{"formula": "gas-phase dissociation MoO2Cl2(thf) → MoOCl2(thf) + O", "case": "thf: tetrahydrofuran", "xc": "ωB97M-V//ωB97X-D3(BJ)", "remark": "not checked against measurements; a ground state's spin is unsure", "0 K bond dissociation energy [eV]": 5.27}
{"formula": "WS2 (tungsten disulphide)", "case": "sulfur recoil atom, 2H phase, CN = 3 (W), 150-atom supercell, T = 0 K, r2SCAN+rVV10 lattice parameters, v₀ ∥ [-0.11 -0.89 1 -0.55], 104° from a bond axis, miss distance 1.1 Å to the S atom 4.7 Å ahead, single MD trajectory, 15.7 eV PKA", "xc": "PBEsol on r2SCAN geometries", "remark": "not checked against measurements", "stored energy E_stored of the displacement damage after structural relaxation [eV]": 6.67}
{"formula": "zinc blende gallium(III) phosphide", "sg": "F-43m", "case": "interstitial aluminum, charge state +1", "xc": "r2SCAN + T-matrix", "remark": "not checked against measurements; the defect's scattering is probably a little low; a charged defect's resonance can depend on the cell's size", "lowest resonance frequency of phonon scattering from scattering phase shifts, sharp and broad resonances alike [THz]": 1.9}
{"formula": "β-silicon nitride", "case": "phosphorus substitutional on silicon neighboring a phosphorus substitutional on silicon, μ_tot(q = +1) = 1 μB, μ_tot(q = 0) = 0 μB, q = 0 in a metastable atomic configuration", "xc": "DD-r2SCAN", "remark": "one charge is never the lowest (negative U)", "ΔQ (+1/0) [amu^½ Å]": 2.46, "ΔR_max between charge states +1 and 0 [Å]": 0.50}